CsSbSe2 (P21/c), (110) surface, ending in CsSe over SbSe
functional: r²SCAN+rVV10
outer atoms move out from slab middle (Se): -0.14 Å
outer atoms move out from slab middle (Cs): -0.17 Å

Ag3SeF2 (Immm), (011) slab, terminated by a half-occupied layer of Ag over F
functional: r2SCAN
outer atoms move out from slab middle (Ag): -0.79 Å

Ca2LuRuO6 (P21/c), (010) slab, terminated by O over O and Ca
functional: r2SCAN
outer atoms move out from slab middle (O): -0.33 Å

SrIrPdGaSn (P4/nmm), (100) slab, terminated by SrIrPdGaSn over SrIrPdGaSn
functional: r2SCAN
outer atoms move out from slab middle (Sr): -0.09 Å
outer atoms move out from slab middle (Ir): -0.31 Å
outer atoms move out from slab middle (Pd): -0.30 Å
outer atoms move out from slab middle (Ga): 0.24 Å
outer atoms move out from slab middle (Sn): 0.21 Å